We ran ωB97M-V/SMD//B3LYP-D4 on the first transition state in the aqueous cleavage of the Hf-O bond of Hf(OH)3-OHf(OH)3 (a cluster model of HfO2) by H3PO4 (1 further explicit water, etchant at 1 mol/L, a path on which the metal first binds the new group; at this point: Hf-O forms) and found that its Hf-O Wiberg bond order (bond to the leaving group) is 0.88, its intrinsic atomic orbital charge on the central Hf is 1.86 e, its intrinsic atomic orbital charge on the leaving O is -0.84 e and its Hf-O Wiberg bond order (forming bond) is 0.06.